DFT results

Task: estimate the r2SCAN meta-GGA result for Al2SbAs (space group P-4m2) (4 + 4 superlattice).
Answer: density 3.998 g/cm³, mean distance to the nearest neighbour 2.559 Å, lattice constant a 4.198 Å, lattice constant c 23.63 Å, mean distance from As to its 4 nearest neighbours 2.499 Å and mean distance from Sb to its 4 nearest neighbours 2.637 Å

Q: What does r2SCAN meta-GGA give for Mg2SeS (space group P-4m2) (3 + 3 superlattice)?
A: The density is 2.726 g/cm³, the mean distance to the nearest neighbour is 2.502 Å, the lattice constant a is 4.105 Å, the lattice constant c is 17.32 Å, the mean distance from Se to its 4 nearest neighbours is 2.557 Å and the mean distance from S to its 4 nearest neighbours is 2.463 Å.

Q: What does r2SCAN+D3(BJ) give for V₃S₅Se (space group P3m1)?
A: The density is 4.073 g/cm³, the mean distance to the nearest neighbour is 2.366 Å, the lattice constant a is 3.195 Å, the lattice constant c is 18.08 Å and the mean distance from the V site to its 6 nearest neighbours is 2.374 Å.

Experiment gives Y2O3 (Ia-3) a density of 5.01 g/cm³ (theoretical density).
Q: What does r2SCAN meta-GGA give for A-type Y2O3 (space group P-3m1)?
A: The density is 5.541 g/cm³, the mean distance to the nearest neighbour is 2.270 Å, the lattice constant a is 3.656 Å, the lattice constant c is 5.847 Å and the mean distance from Y to its 7 nearest neighbours is 2.373 Å.

Task: estimate the r2SCAN meta-GGA result for Ba₂OsO₆ (space group P3̄m1).
Answer: density 7.242 g/cm³, mean distance to the nearest neighbour 2.075 Å, lattice constant a 5.689 Å, lattice constant c 4.588 Å and mean distance from the Ba site to its 12 nearest neighbours 2.873 Å

Q: What does r2SCAN meta-GGA give for Ti2CSi (space group Imm2)?
A: The density is 4.603 g/cm³, the mean distance to the nearest neighbour is 2.121 Å, the lattice constant a is 2.949 Å, the lattice constant b is 7.097 Å, the lattice constant c is 4.683 Å and the mean distance from the Ti site to its 2 nearest neighbours is 2.274 Å.

Experiment gives ZnBr2 (orthorhombic) a density of 4.2 g/cm³.
Q: What does HSE06+D3 give for ZnBr₂ (space group P3̄m1)?
A: The density is 4.806 g/cm³, the mean distance to the nearest neighbour is 2.620 Å, the lattice constant a is 3.756 Å, the lattice constant c is 6.370 Å and the mean distance from the Br site to its 3 nearest neighbours is 2.620 Å.

Task: estimate the r2SCAN meta-GGA result for Ge7STe6 (space group R-3m).
Answer: density 6.065 g/cm³, mean distance to the nearest neighbour 2.933 Å, lattice constant a 4.171 Å, lattice constant c 71.22 Å and mean distance from the Ge site to its 6 nearest neighbours 2.947 Å

Q: What does r2SCAN meta-GGA give for K2HfCl4Br2 (space group I4/m)?
A: The density is 3.436 g/cm³, the mean distance to the nearest neighbour is 2.674 Å, the lattice constant a is 7.107 Å, the lattice constant c is 10.68 Å and the mean distance from the K site to its 12 nearest neighbours is 3.649 Å.

Q: What does r2SCAN meta-GGA give for MoNbCN (space group P2₁/m)?
A: The density is 8.210 g/cm³, the mean distance to the nearest neighbour is 2.128 Å, the lattice constant a is 5.357 Å, the lattice constant b is 3.157 Å, the lattice constant c is 5.368 Å and the β of the conventional cell is 106.8 °.

Q: What does HSE06+D3 give for SnCl₄ (space group I4̄2m)?
A: The density is 2.515 g/cm³, the mean distance to the nearest neighbour is 2.290 Å, the lattice constant a is 5.611 Å, the lattice constant c is 10.93 Å and the mean distance from the Sn site to its 4 nearest neighbours is 2.290 Å.

Q: What does DFT (PBEsol) give for TiZr₂MoN₄ (space group P3m1)?
A: The density is 7.276 g/cm³, the mean distance to the nearest neighbour is 2.211 Å, the lattice constant a is 2.993 Å, the lattice constant c is 11.24 Å and the mean distance from the Zr site to its 6 nearest neighbours is 2.270 Å.